[r²SCAN+rVV10] O3/TaC(100), clean surface, non-dissociative adsorption, θ = 0.78 nm⁻² (remark: at best metastable, as a reacted form is lower in r2SCAN+rVV10): distortion energy of the surface on adsorption = 1.12 eV, adsorbate distortion energy = 1.24 eV, interaction energy between the deformed adsorbate and the deformed surface = -7.18 eV, nonlocal dispersion component of E_ads = -0.19 eV, change in zero-point energy upon adsorption = 0.02 eV, highest-frequency harmonic mode of the adsorbate = 888 cm-1
[r²SCAN+rVV10] CH4 on H-precovered Co(0001) at one monolayer, H in fcc hollows, non-dissociative adsorption, θ = 1.19 nm⁻²: distortion energy of the surface on adsorption = 0.00 eV, adsorbate distortion energy = 0.00 eV, interaction energy between the deformed adsorbate and the deformed surface = -0.14 eV, nonlocal dispersion component of E_ads = -0.10 eV, change in zero-point energy upon adsorption = 0.02 eV, highest-frequency harmonic mode of the adsorbate = 3145 cm-1
[r²SCAN+rVV10] SiMe3Cl adsorbed on GaN(10-10), with one NH2 on each top Ga and one H on each top N, non-dissociative adsorption, θ = 1.01 nm⁻²: distortion energy of the surface on adsorption = 0.00 eV, adsorbate distortion energy = 0.01 eV, interaction energy between the deformed adsorbate and the deformed surface = -0.46 eV, nonlocal dispersion component of E_ads = -0.29 eV
[r²SCAN+rVV10] Zr(NEtMe)4 adsorbed on bare In0.5Ga0.5As(110), non-dissociative adsorption, θ = 0.51 nm⁻² (remark: the alloy is an ordered stand-in): distortion energy of the surface on adsorption = 0.72 eV, adsorbate distortion energy = 1.42 eV, interaction energy between the deformed adsorbate and the deformed surface = -4.18 eV, nonlocal dispersion component of E_ads = -0.94 eV
[r²SCAN+rVV10] Hf(NMe2)4 adsorbed on amorphous Si3N4 with 4.3 F and 4.3 NH per nm², coverage 0.86 per nm², intact (remark: one small patch, and a learned potential made the glass; the surface is metastable, as it has a lower form): distortion energy of the surface on adsorption = 1.47 eV, adsorbate distortion energy = 1.20 eV, interaction energy between the deformed adsorbate and the deformed surface = -4.02 eV, nonlocal dispersion component of E_ads = -0.82 eV
[r²SCAN+rVV10] SF4(ads) on bare monoclinic-phase ZrO2(-111), non-dissociative adsorption, θ = 0.75 nm⁻² (remark: at best metastable, as a reacted form is lower in r2SCAN+rVV10): distortion energy of the surface on adsorption = 0.34 eV, adsorbate distortion energy = 0.57 eV, interaction energy between the deformed adsorbate and the deformed surface = -1.84 eV, nonlocal dispersion component of E_ads = -0.32 eV, change in zero-point energy upon adsorption = 0.02 eV, highest-frequency harmonic mode of the adsorbate = 780 cm-1
[r²SCAN+rVV10] SiH3(NiPr2) on the pristine bixbyite In2O3 (111) surface, non-dissociative adsorption, θ = 0.56 nm⁻² (remark: at best metastable, as a reacted form is lower in r2SCAN+rVV10): distortion energy of the surface on adsorption = 0.76 eV, adsorbate distortion energy = 2.47 eV, interaction energy between the deformed adsorbate and the deformed surface = -4.51 eV, nonlocal dispersion component of E_ads = -0.65 eV
[r²SCAN+rVV10] ClF3 adsorbed on hydroxylated bixbyite Y2O3(111), with 3.1 bridging OH per nm², coverage 0.52 per nm², intact (remark: at best metastable, as a reacted form is lower in r2SCAN+rVV10): distortion energy of the surface on adsorption = 0.81 eV, adsorbate distortion energy = 0.95 eV, interaction energy between the deformed adsorbate and the deformed surface = -4.21 eV, nonlocal dispersion component of E_ads = -0.23 eV, change in zero-point energy upon adsorption = 0.01 eV, highest-frequency harmonic mode of the adsorbate = 554 cm-1